{"compound": "the gas-phase abstraction AlH(CH3)2 + NH2 → AlH(CH2)(CH3) + NH3", "method": "transition-state theory with Eckart tunneling on ωB97M-V//ωB97X-D3(BJ)", "remark": "overstated, as the saddle lies below the reactants", "log10 of the ratio of reaction rate to collision rate at 100 °C in the high-pressure limit": -0.9, "log10 of the ratio of reaction rate to collision rate at 200 °C in the high-pressure limit": -1.6, "log10 of the ratio of reaction rate to collision rate at 300 °C in the high-pressure limit": -2.0, "log10 of the ratio of reaction rate to collision rate at 400 °C in the high-pressure limit": -2.3}
{"compound": "amorphous SiO2 with a surface OH density of 4.1 nm⁻²", "system": "band of the twist of CH2 bonded to C and Si (mixed with the rock of CH3 bonded to C; the lower in wavenumber of 2 such; one mode per cell) at the reacting site after the step O-H* + Si(nPr)(OMe)3 → O-Si(nPr)(OMe)2* + MeOH, cell covering 1.5 square nanometres", "method": "rev-vdW-DF2", "remark": "such values missed their lab check in r2SCAN+rVV10; one small patch, and a learned potential made the glass; the product may have lower forms", "ν̃_harm [cm^-1]": 985}
{"compound": "antiparallel bilayer of boron phosphide on WS2 sliding from AbA Ba to AbA Cb stacking", "system": "bottom-up stacking notation, uppercase anions, strained into a commensurate 1×1 cell", "method": "rev-vdW-DF2", "remark": "not checked against measurements; sensitive to the choice of valence shells", "interlayer binding energy (in AbA Cb stacking) [meV/Å²]": 22.44, "sliding barrier (out of AbA Cb stacking) [meV per unit cell]": 28.16, "sliding barrier per area (out of AbA Cb stacking) [meV/Å²]": 3.195, "sliding barrier (out of AbA Ba stacking) [meV per unit cell]": 0.30, "peak interlayer shear stress (out of AbA Cb stacking) [MPa]": 591}
{"compound": "single Mo adatom on Cu(100) with Ge in a quarter of its top layer", "method": "transition-state theory on RPBE with r2SCAN+rVV10's prefactor", "remark": "not checked against measurements; the adatom is metastable, as it's lower once it enters or rearranges the surface; the added element's arrangement is assumed", "hopping rate per path in the easiest direction at 25 °C [s⁻¹]": 1800, "hopping rate per path in the easiest direction at 100 °C [s⁻¹]": 130000, "hopping rate per path in the easiest direction at 250 °C [s⁻¹]": 1.7e+07, "hopping rate per path in the easiest direction at 400 °C [s⁻¹]": 2.6e+08}
{"compound": "OsO4 + SiH4 → OsO2(SiH3O)(OH) (addition, gas phase)", "method": "ωB97M-V//ωB97X-D3(BJ)", "κ_Eck at 100 °C for the highest-lying TS": 1.7, "κ_Eck at 200 °C for the highest-lying TS": 1.4, "κ_Eck at 300 °C for the highest-lying TS": 1.2, "κ_Eck at 400 °C for the highest-lying TS": 1.2}
{"compound": "the gas-phase reaction SiMe3(NEt2) → SiHMe3 + EtN=CHMe", "method": "ωB97M(2)//PBE0-D3(BJ)", "remark": "not checked against measurements", "Δ‡H at 298 K (one step) [kJ/mol]": 336.4}
{"compound": "β-Si3N4(0001) (NH2: 6.0 nm⁻², NH: 6.0 nm⁻²)", "system": "band of the N-H stretch of hydrogen-bonded NH2 bonded to two Si (2 modes per cell) at the reacting site after the step N-MoF5* + N2H4 → N-MoF4(NHNH2)* + HF (earlier: MoF6 binds at N-H and loses F as HF; one surface proton had also moved), cell covering 1.5 square nanometres", "method": "DFT-PBEsol", "remark": "such values missed their lab check in r2SCAN+rVV10; the product may have lower forms", "intensity-weighted mean harmonic frequency [cm^-1]": 2795}
{"compound": "layered hexagonal (held flat) ZnO with Mg on 50% of the cation sites, with the dopants filling whole columns along c", "system": "stress-free, Zn24Mg24O48 cell", "method": "DFT (LDA)", "remark": "not checked against measurements", "lattice constant a [Å]": 3.427, "unit-cell edge c [Å]": 4.233}